{"formula": "Sm4SnS2", "sg": "Cmcm", "xc": "r2SCAN", "remark": "4f moments left out; the magnetic order is undecided", "largest atomic moment [μB]": 0.07, "magnetisation [T]": 0.05, "size of the spin polarisation at Fermi level [%]": 30}
{"formula": "InZr4N3", "sg": "No. 194", "xc": "r2SCAN", "energy of formation [eV per atom]": -1.59}
{"formula": "AlICl2", "sg": "No. 12", "xc": "r²SCAN+rVV10", "shear modulus [GPa]": 3, "Young's modulus [GPa]": 9}
{"formula": "Zr4N3", "sg": "No. 166", "xc": "anisotropic Eliashberg theory in r²SCAN", "superconducting temperature by anisotropic Eliashberg theory in r2SCAN, with any correction for spin-orbit coupling [K]": 6.6}
{"formula": "Sn2SiSe6", "sg": "No. 15", "xc": "r²SCAN+rVV10", "lattice thermal conductivity in its best direction at 300 K by the Boltzmann equation in r2SCAN [W/(m K)]": 0.65}
{"formula": "Sr9Cu2Zn4O14", "sg": "C2/m", "xc": "r2SCAN", "energy of formation [eV per atom]": -2.38}
{"formula": "InGeSe3", "sg": "No. 162", "xc": "G0W0 with spin-orbit coupling", "calculated band gap [eV]": 1.57}
{"formula": "ScHf3Si4", "sg": "No. 6", "xc": "the bands' velocities (r²SCAN, with PBEsol's spin-orbit correction)", "plasma energy in r2SCAN, with any correction for spin-orbit coupling [eV]": 3.00}
{"formula": "KSn4Te5", "sg": "No. 12", "xc": "r²SCAN+rVV10", "bulk modulus [GPa]": 38}
{"formula": "orthorhombic bismuth tantalate", "xc": "a calculation of effective masses (r²SCAN on HSE06's structure, without spin-orbit coupling)", "density-of-states mass of the electrons [mₑ]": 1.83, "density-of-states mass of the holes [mₑ]": 3.45, "mean hole mass [mₑ]": 3.20, "electrons' least distance to the next band, among the states near their edge [eV]": 0.20, "electron mass in the lightest direction [mₑ]": 0.88, "electron mass in the heaviest direction [mₑ]": 2.72}
{"formula": "CaLaGa3S7", "sg": "No. 4", "case": "element: S, site: S3", "xc": "BSE on r²SCAN", "depth of the S K edge's first peak under the conduction band by the Bethe-Salpeter equation [eV]": 0.2, "linear dichroism of the S K edge [Mb]": 0.15}
{"formula": "YScO2", "sg": "No. 166", "case": "(01-12)-oriented surface", "xc": "r2SCAN", "work function [eV]": 2.34}
{"formula": "Y12Cu5In", "sg": "Immm", "xc": "r²SCAN, with independent particles", "film's extinction coefficient k at 193 nm": 1.49, "film's refractive index n at 193 nm": 1.10, "thickness for an optical density of 3 at 193 nm [nm]": 75}
{"formula": "VRh2", "sg": "Cmcm", "xc": "r2SCAN", "energy of formation [eV per atom]": -0.36}
{"formula": "Li2GeTe3", "sg": "No. 36", "xc": "HSEsol, of the electrons alone, at long wavelengths", "birefringence": 0.234, "refractive index": 2.539}
{"formula": "CsSmO2", "sg": "P63/mmc", "xc": "r2SCAN", "energy of formation [eV per atom]": -2.82}
{"formula": "trigonal yttrium oxyfluoride", "xc": "r²SCAN+rVV10", "shear modulus [GPa]": 71, "Young's modulus [GPa]": 185}
{"formula": "PbFCl-type lanthanum fluoride selenide", "xc": "r2SCAN", "shear modulus [GPa]": 41, "Young's modulus [GPa]": 107}
{"formula": "manganese dibromide (MnBr2)", "sg": "No. 164", "xc": "r²SCAN+U+rVV10", "bulk modulus [GPa]": 22, "measured": "bulk modulus = 18.7 GPa"}
{"formula": "Ta3Ni7", "sg": "No. 12", "xc": "r²SCAN+rVV10", "shear modulus [GPa]": 88, "Young's modulus [GPa]": 237}
{"formula": "Y3CuGeSe7", "sg": "No. 173", "xc": "r2SCAN", "electronic permittivity by r2SCAN": 8.40}
{"formula": "MoO(PO4)", "sg": "Cc", "xc": "r²SCAN+U", "energy of formation [eV per atom]": -2.25}
{"formula": "double perovskite Ca2ScNbO6", "xc": "r²SCANh", "calculated least direct gap [eV]": 4.72, "calculated band gap with spin-orbit coupling [eV]": 4.70, "density [g/cm³]": 4.30, "energy above competing phases [meV/atom]": -26}
{"formula": "zinc-blende GeSi", "sg": "F-43m", "case": "temperature: 300, bands: hse06, doping: 19", "xc": "Boltzmann transport at a constant relaxation time (r²SCAN's bands fitted to HSE06's, with spin-orbit coupling)", "Seebeck coefficient with 10¹⁹ holes per cm³ at 300 K from the bands alone [μV/K]": 239.6, "conductivity mass with 10¹⁹ holes per cm³ at 300 K [mₑ]": 0.32, "complexity factor with 10¹⁹ holes per cm³ at 300 K": 2.7, "peak power factor with holes at 300 K for 10 fs [μW/(cm K²)]": 8.8, "peak power factor with holes at 300 K for 10 fs along the best axis [μW/(cm K²)]": 8.8, "ratio of the best axis's peak power factor with holes at 300 K to the worst axis's at that doping": 1.0}
{"formula": "CaLaCrTiO6", "sg": "No. 7", "xc": "HSE06, on the structure from r²SCAN, of the electrons alone, at long wavelengths", "birefringence": 0.009, "refractive index": 2.228}
{"formula": "GaAlP2", "sg": "P-4m2", "xc": "Boltzmann equation in r²SCAN", "share of the lattice thermal conductivity that is tunnelling between modes at 300 K by the Boltzmann equation in r2SCAN [%]": 0.10, "ratio of the best direction's lattice thermal conductivity to the worst's at 300 K by the Boltzmann equation in r2SCAN": 1.32, "lattice thermal conductivity in its worst direction at 300 K by the Boltzmann equation in r2SCAN [W/(m K)]": 43.28, "mean width of the phonons, as a share of their frequency, at 300 K by the Boltzmann equation in r2SCAN [%]": 0.44, "mean lattice thermal conductivity in r2SCAN at 300 K [W/(m K)]": 52.6}
{"formula": "Cd3Se2S", "sg": "No. 9", "xc": "PBEsol, with HSE06's band energies", "momentum relaxation time of holes [fs]": 23, "hole mobility from full matrix elements, along the best axis [cm²/(V s)]": 58, "size of the Seebeck coefficient with 10¹⁸ holes per cm³, by that model [μV/K]": 480, "holes' density-of-states mass on HSE06's bands [mₑ]": 0.92, "weighted electron mobility, the mobility times the density-of-states mass to the power 3/2 [cm²/(V s)]": 35, "weighted hole mobility, the mobility times the density-of-states mass to the power 3/2 [cm²/(V s)]": 44}
{"formula": "V4As3", "sg": "C2/m", "xc": "r2SCAN", "bulk modulus [GPa]": 107}
{"formula": "Cd3Te2Se", "sg": "Imm2", "case": "(130) surface", "xc": "r²SCAN+rVV10", "surface energy [J/m²]": 0.47}
{"formula": "TaTe5", "sg": "No. 63", "xc": "r²SCAN+rVV10", "density [g/cm³]": 7.16, "energy above competing phases [meV/atom]": 66, "cohesive energy [eV/atom]": 3.62, "states at Fermi level [per eV per atom]": 0.48}
{"formula": "RbH2I3O9", "sg": "P1", "xc": "the Bethe-Salpeter equation for an X-ray absorption spectrum (on r²SCAN's bands)", "cross-section at the first peak of the O K edge by the Bethe-Salpeter equation [Mb]": 3.41}
{"formula": "Zr3NiO", "sg": "Cmcm", "xc": "r2SCAN", "shear modulus [GPa]": 76, "Young's modulus [GPa]": 196}